DFT results

Calculations on an O atom (neighbours In at 2.10 Å (which has 5 O), In at 2.16 Å (6 O), In at 2.23 Å (6 O), In at 2.38 Å (6 O)) in amorphous InZnO_x (In/Zn = 5/1) (quenched sample #7, defects: none, rearranged to lower energy, broadening: 1 eV, energy calibration: measured ZnO peak) with r2SCAN with half a core hole (remark: not checked against measurements; a learned potential made the glass) yield a σ_peak (O K-edge absorption, 1st of 3 peaks) of 1.03 Mb, an absolute height of the 2nd of 3 peaks in the oxygen K-edge absorption spectrum of 1.09 Mb and an O K-edge absorption cross section at the 3rd of 3 peaks of 0.67 Mb.
With r2SCAN+rVV10, we obtain for the band of the Ru-C stretch of C bonded to O and Ru (one mode per cell) at the reacting site after the step CoCp(CO)2 → Co(C5H5)(CO)* + CO* on clean (0001) surface of ruthenium (simulation cell of 1.0 nm²) (remark: not checked against measurements; the product may have lower forms) an out-of-plane IR intensity per cell of 1.7 km/mol.
Calculations on a loss peak (mostly the symmetric N-H stretch of weakly hydrogen-bonded NH2 bonded to Hf and Si) in the infrared difference spectrum (after less before, reacting groups only, field normal to the surface, 20 cm-1 line width) of the step N-HfCl(NH2)2* + NH3 → N-Hf(NH2)3* + HCl (earlier: HfCl4 binds at N-H and loses Cl as HCl, then NH3 replaces the grafted group's Cl with NH2, releasing HCl (twice)) on NH₂/NH-terminated β-Si₃N₄(0001) (6.0 NH₂ nm⁻², 6.0 NH nm⁻²) (simulation cell of 1.5 nm²) with r2SCAN+rVV10 (remark: such values missed their lab check in r2SCAN+rVV10; the product may have lower forms) yield a harmonic vibrational frequency of 3388 cm-1.
Calculations on an O atom (bonded to 2 In and 2 Zn; 3.38 Å from the defect) at interstitial H (charge -1; as a hydroxyl; nearest metals Zn at 2.3 Å, Zn at 2.4 Å, In at 2.8 Å, Zn at 3.0 Å and In at 3.0 Å) in amorphous InZnO_x (In/Zn = 1/2) with LAK on r2SCAN geometries (remark: such values missed their lab check; a learned potential made the glass; it may ionize in a larger cell; metals trap two of the electrons, and in HSE06 such forms are almost never as stable as charge +1) yield a nuclear quadrupole coupling constant C_Q of ¹⁷O of -0.65 MHz.
With r2SCAN+rVV10, we obtain for the reaction O-Sn(NMe2)3* + H2O → O-Sn(NMe2)2(OH)* + HNMe2 (co-reactant's ligand exchange; following O-H* + Sn(NMe2)4 → O-Sn(NMe2)3* + HNMe2; the grafted Sn is bonded to two O of the surface) on hydroxylated m-HfO₂(1̄11) with 2.3 terminal and 2.3 bridging OH groups per nm² (surface supercell of 1.31 nm²) a ZPE(TS) − ZPE(adsorbed state) of -0.01 eV, a ΔE_ZPE of the TS with respect to the separated reactants of 0.12 eV, a ZPE shift of the initial-state adsorption energy (before reaction) of 0.13 eV and a zero-point vibrational contribution to the energy of reaction, from isolated reactants to isolated products of 0.05 eV.
With RPBE-D3(0) on r2SCAN+rVV10 geometries, we obtain for one N atom on free-standing monolayer h-BN with a six-atom hole (one ring) whose 6 rim atoms each carry one H (remark: r2SCAN+rVV10 missed the one such barrier measured; the atom probably desorbs more easily than it passes; assumes that the spin changes freely; changing places with one of the sheet's atoms may be far easier; partly strain, at r2SCAN+rVV10's lattice constant) an energy barrier from its landing spot through the sheet to the opposite side of 1.27 eV.
Calculations on Al(C2H5)2F adsorbed on Al-terminated D023-ZrAl3(110) with detailed balance with unit sticking on optB88-vdW//rev-vdW-DF2 (remark: the same calculation in rev-vdW-DF2 missed its lab check on binding energies; some starts fell apart, so it may be short-lived) yield a log10 k_des(200 °C) in s⁻¹ of 1.0, a log10 k_des(300 °C) in s⁻¹ of 4.0 and a log10 k_des(400 °C) in s⁻¹ of 6.1.
Calculations on chemical (antisite) disorder in iron disilicide (FeSi₂) (space group #123) (chemical long-range order 0.74 (1 ordered, 0 random), spin-polarized from a ferromagnetic start) with r2SCAN on PBEsol geometries (remark: not fully relaxed; this functional tends to overestimate metals' moments) yield a magnetic moment magnitude averaged over atoms of 0.20 μ_B and a maximum absolute atomic magnetic moment of 2.66 μ_B.
Calculations on O_i close to the Si(111)–SiO₂ boundary (6.2 Å into a-SiO₂ from interface 1, 2 Si neighbours at q = 0, 2 Si neighbours at q = -2, E_F = E_VBM(Si), vs. O₂ molecules) with HISS (remark: one site in one model; includes a wider rearrangement of the stack; not converged with the cell's size; its depth differs with its charge; not checked against measurements) yield an E^f (q = -2) of 2.78 eV.
Calculations on a pair made of substitutional As on the Si site and substitutional C on the O site in quartz (silica) (space group #154) (net magnetization 2 μB (q = +3), 1 μB (q = +2), metastable geometry for q = +2) with HISS (remark: it has rearranged away from the named sites; one charge is never the lowest (negative U); the same atoms are lower as another defect; the spin is unsure; the pair isn't bound at some charges; an unsure charge correction; such values missed their lab check) yield a relaxation energy in charge state +3, from the equilibrium geometry of charge state +2 of 1.45 eV, a Huang–Rhys factor S for relaxation in charge state +3 from the geometry of charge state +2 of 56, an effective phonon energy at charge +3, +3/+2 configuration coordinate of 21 meV, a relaxation energy in charge state +2, from the equilibrium geometry of charge state +3 of 1.81 eV, a Huang–Rhys factor S for relaxation in charge state +2 from the geometry of charge state +3 of 52 and an effective phonon energy at charge +2, +3/+2 configuration coordinate of 30 meV.
With detailed balance with unit sticking on rev-vdW-DF2, we obtain for Al(dmap)Cl2 adsorbed on Al/Cu-terminated η2-CuAl(001) (axes b < c < a) (dmap: 1-dimethylamino-2-propoxide) (remark: this method missed its lab check on binding energies) a log10 k_des(200 °C) in s⁻¹ of -2.1, a log10 k_des(300 °C) in s⁻¹ of 1.4 and a log10 k_des(400 °C) in s⁻¹ of 3.9.
Calculations on an N vacancy near the interface of Si₃N₄ on the polar faces of Al₀.₂₅Ga₀.₇₅N (5.0 Å into the amorphous Si3N4 from interface 1, the metal face, (0001), of Al0.25Ga0.75N against Si3N4, at a site bonded to 3 Si, Fermi level at the VBM of Al0.25Ga0.75N, against N2 molecules) with HISS (remark: one site in one model; includes a wider rearrangement of the stack; not checked against measurements) yield an E^f (q = +1) of -3.66 eV, an E^f (q = 0) of -0.63 eV and an E^f (q = -1) of 3.09 eV.
With HSE06 ΔSCF on r2SCAN+rVV10 geometries, we obtain for an N atom (in C3H8N; bonded to 2 C, and to Al of the surface) of reacted Hf(NEtMe)4 (split into C9H24HfN3 (on Al and N) and C3H8N (on Al)) on clean AlN(101̄0) slab (surface coverage 0.59 nm⁻²) (remark: its lab check passed, but had no case like this; other products may be lower) a N 1s binding energy (referenced to the vacuum level of the adsorbate-free surface, calibrated to one measured line) of 402.71 eV and a N 1s core-level shift with respect to the substrate line of 1.59 eV.
Calculations on interstitial hydrogen in amorphous indium gallium zinc oxide (In:Ga:Zn = 2:3:1) (realization no. 2 of the 174-atom cell, electron chemical potential at the CBM, atomic reference ½H₂) with DD-PBE0 (remark: a learned potential made the glass; not checked against measurements) yield a formation energy of a hydroxyl with two nearby trapped electrons at the most stable site in charge state -1 of -0.50 eV.
With r²SCAN, we obtain for a Ga atom (bonded to 4 O; 3.09 Å from the defect) at an O vacancy holding two H (charge 0; as two H on metals; the missing O was bonded to 1 In, 1 Ga and 1 Zn; nearest metals Ga at 1.8 Å, Zn at 1.9 Å, In at 2.2 Å, Ga at 3.2 Å and Ga at 3.5 Å) in a-InGaZnO (In:Ga:Zn = 3:2:1) (remark: such values missed their lab check; a learned potential made the glass) a ⁷¹Ga QCC (C_Q) of -18.0 MHz and an electric-field-gradient (EFG) asymmetry η of 0.46.
With B2GP-PLYP-D3(BJ)//ωB97X-D3(BJ), we obtain for electron-impact ionization of gaseous PCl₂(hmds) with loss of the hmds ligand as a neutral, giving PCl₂⁺ and 2 outgoing electrons (hmds: bis(trimethylsilyl)amido) (remark: not checked against measurements) a thermodynamic threshold (T = 0 K) of 12.34 eV.
Calculations on the reaction SiCH3* + H* → CH4* + Si* on Si/Ti-terminated C54-TiSi2(131) (axes a < b < c) with harmonic transition-state theory on rev-vdW-DF2 (remark: this method missed its lab check on barriers) yield a log10(k_f/s⁻¹) at 200 °C, per site at unit coverages of -9.2, a log10(k_f/s⁻¹) at 300 °C, per site at unit coverages of -5.3, a log10(k_f/s⁻¹) at 400 °C, per site at unit coverages of -2.5 and a log10 of the reverse rate coefficient in s⁻¹ per surface site at 300 °C, for unit coverages of the reacting species of -7.3.
With harmonic transition-state theory on optB88-vdW//rev-vdW-DF2, we obtain for the step MoF₆* + SiH₃* → MoF₅* + SiH₃F* on the Mo/Si-terminated (110) facet of tetragonal MoSi₂ (remark: the same calculation in rev-vdW-DF2 missed its lab check on barriers; only an estimate, as no saddle converged) a log10(k_f/s⁻¹) at 200 °C, per site at unit coverages of 10.0, a log10(k_f/s⁻¹) at 300 °C, per site at unit coverages of 10.5, a log10(k_f/s⁻¹) at 400 °C, per site at unit coverages of 10.8 and a log10 of the reverse rate coefficient in s⁻¹ per surface site at 300 °C, for unit coverages of the reacting species of -5.9.
Calculations on an anatase-phase TiO₂/SiO₂ superlattice with (100) interfaces (3 and 1 cation planes in turn, stress-free, space group Pmma, the ideal anatase cell's axes) with r2SCAN+rVV10 (remark: this method missed its lab check) yield a soft-mode wavenumber along a of 252 cm-1, a soft-mode frequency along the b axis of 185 cm-1, a soft-mode frequency along the c axis of 391 cm-1, a relative contribution of the soft mode to the lattice dielectric constant along a of 0.23, a soft-mode fraction of the ionic dielectric tensor component ε_ion,bb of 0.11 and a Δε_soft/ε_ion along c of 0.58.
With DD-r2SCAN, we obtain for a pair made of substitutional Be on the Ga site and a N vacancy defect in wurtzite gallium nitride (space group #186) (spin-polarized, total moment 1 μB at charge state +1 and 0 μB at charge state 0) (remark: one charge is never the lowest (negative U)) an ε(0/+) − E_v of 1.18 eV and an E_c − ε(0/+) of 2.51 eV.
Calculations on HfS2 (P-3m1) with As on 2.08% of the S sites (6.2×10²⁰ cm⁻³) (bulk layered crystal, periodic array of neutral dopants, at the undoped r2SCAN+rVV10 lattice, no spin-orbit coupling) with TASK on r2SCAN+rVV10 geometries (remark: not checked against measurements) yield a M_tot per dopant of 1 μ_B, a magnetisation projected onto the As atom of 0.33 μ_B and a mag. moment on the atoms bonded to As of 0.05 μ_B.
With LAK on r2SCAN+rVV10 geometries, we obtain for HfS₂, P-3m1 phase, with 2.08% of S replaced by Br (6.2 × 10^20 cm^-3) (layered crystal in bulk form, neutral dopant superlattice, r2SCAN+rVV10 cell parameters of the undoped host, SOC excluded) (remark: the same calculation in HSE06 missed its lab check) a calculated change in E_g with doping (host-like valence edge to host-like conduction edge) of 0.027 eV.
Calculations on one impact of a neutral 25 eV Ne atom on Si(100)-(2×1) surface with all dimers doubly occupied by Br (one per dimer atom) (normal incidence, impact parameter 0.93 Å to Br (2.1 Å above the top) and 0.70 Å to Si (at the top), slab at 0 K, at the instant of peak force on the projectile) with r2SCAN+rVV10 on r2SCAN geometries (remark: not checked against measurements; one trajectory, not a mean) yield a system potential energy measured from that of the unperturbed target and the free projectile of 12.46 eV.
With harmonic transition-state theory on optB88-vdW//rev-vdW-DF2, we obtain for the reaction Ir(MeCp)(cod)* → Ir(cyclo[C(CH2)CHCHCHCH])(cod)* + H* on Ir(211) precovered with 1.1 (MeCp) per nm² (1.82 nm² cell, cod: 1,5-cyclooctadiene) (remark: the same calculation in rev-vdW-DF2 missed its lab check on clean surfaces' barriers; may be too fast, as any rise to the separated fragments isn't counted) a log10 γ (reaction probability per gas-phase collision with the surface, no blocking by the layer, 300 °C) of 0.0.